{"compound": "•Ga≡N3 defect near the interface of Si3N4 on polar-face Al0.25Ga0.75N", "system": "0.6 Å into the Al0.25Ga0.75N from interface 1, the metal face, (0001), of Al0.25Ga0.75N against Si3N4, total charge 0, reaction: Ga-H → bare Ga + H on a nearby anion", "method": "r2SCAN", "remark": "one path at one site in one model; the products have a lower arrangement; not checked against measurements", "energy of the final state relative to the initial state [eV]": 1.71}
{"compound": "O-vacancy defect near the interface between Al2SiO5 and GaN(0001)", "system": "1.1 Å into the amorphous Al2SiO5 from interface 2, the N face, (000-1), of GaN against Al2SiO5, total charge 0, reaction: among the atoms of the O vacancy + H2, a step that breaks Al-Si and H-H and forms Al-H, Al-H, Al-H, O-Si and Si-H", "method": "r²SCAN+rVV10", "remark": "one path at one site in one model; not checked against measurements", "energy of the final state relative to the initial state [eV]": -0.19}
{"compound": "unbroken Al-O bond near the Al2O3-on-4H-SiC(0001) interface", "system": "1.3 Å into the amorphous Al2O3 from interface 1, the Si face, (0001), of 4H-SiC against Al2O3, total charge 0, reaction: among the atoms of Al-O + HF, a step that breaks O-H and forms O-H", "method": "RPBE", "remark": "one path at one site in one model; not checked against measurements", "energy of the final state relative to the initial state [eV]": 0.37}
{"compound": "regular Al-O bond near the interface of amorphous Al2O3 on SnO(001)", "system": "0.4 Å into the amorphous Al2O3 from interface 1, total charge 0, reaction: Al-O + HF → Al-F + H-O", "method": "HSE06+D3(BJ)", "remark": "one path at one site in one model; the bonds that change differ from those named; an end point may not be fully relaxed; may include a change elsewhere in the stack; the path dips below its start; not checked against measurements", "energy of the final state relative to the initial state [eV]": -1.05}
{"compound": "Ga dangling bond (back-bonds to two As and one O) near Al2O3 on In0.5Ga0.5As(001) with a cation-terminated surface", "system": "0.5 Å into the In0.5Ga0.5As from interface 1, the upper cation-terminated (001) face of In0.5Ga0.5As against Al2O3, total charge 0, reaction: among the atoms of Ga-H + HCl, a step that breaks Cl-H and forms In-Cl, Al-O and H-H", "method": "HSE06", "remark": "one path at one site in one model; the H2 is bound to the site; an end point may not be fully relaxed; the products have a lower arrangement; not checked against measurements", "energy of the final state relative to the initial state [eV]": -0.04}
{"compound": "Si3≡Si• dangling bond near the HfO2/Si(001) interface", "system": "0.6 Å into the Si from interface 1, the upper (001) face of Si against HfO2, total charge 0, reaction: Si-H + H′2 → Si-H′ + HH′", "method": "RPBE", "remark": "one path at one site in one model; an end point may not be fully relaxed; the same calculation in HSE06 missed its lab check", "energy of the final state relative to the initial state [eV]": 0.04}
{"compound": "Ge3≡Ge• dangling bond near the GeO2/Ge(001) interface", "system": "0.9 Å into the Ge from interface 1, total charge 0, reaction: Ge-H + NH3 → Ge-NH2 + H2", "method": "RPBE", "remark": "one path at one site in one model; an end point may not be fully relaxed; not checked against measurements", "energy of the final state relative to the initial state [eV]": 0.13}
{"compound": "Si-centred dangling bond with mixed Si₂Ge back-bonding near SiO2 on Si-strained Si0.75Ge0.25(110)", "system": "0.8 Å into the Si0.75Ge0.25 from interface 2, total charge 0, reaction: Si-H → bare Si + H in a nearby bond", "method": "HISS", "remark": "one path at one site in one model; the products have a lower arrangement; the same calculation in HSE06 missed its lab check", "energy of the final state relative to the initial state [eV]": 2.25}